At the r2SCAN level, cubic Ni1 Sn2 (Fm-3m) shows a volume per atom of 20.1 Å3/atom.
According to r2SCAN, orthorhombic Mn1 Ni5 (Cmmm) has a largest atomic magnetic moment of 3.53 Bohr magnetons, a saturation magnetisation μ_0M_s of 1.24 T, an absolute DOS spin polarization at EF of 50 % and a FM stabilisation energy against the most favourable competing order of 53.7 meV per magnetic atom.
According to AFQMC on cohesion (against r²SCAN), double perovskite Sr2AlNbO6 has an AFQMC correction to the cohesive energy of 0.03 eV atom⁻¹.
According to r2SCAN, the (2-1-12) facet of trigonal Ge3 Ti4 V1 (P-31m) has a surface energy per unit area of 1.96 J/m^2.
According to r2SCAN, 2H-AlN has a shear modulus G of 132.9 GPa and a Young's modulus of 329 GPa. As measured, it has a shear modulus of 130.8 GPa and a Young's modulus of 345 GPa (298 K).
According to r2SCAN, Ca4AsI5 (C2/m) has a net magnetization of 0.00 μB/atom.
According to r2SCAN, the (10-14) surface of HfNbC2 (R-3m) has a surface energy per unit area of 1.67 J/m^2.
At the the RPA on formation and cohesion (on r²SCAN's orbitals) level, tetragonal La1 Pd2 Sb2 (P4/nmm) shows a random-phase-approximation (RPA) formation energy of -0.928 eV atom⁻¹.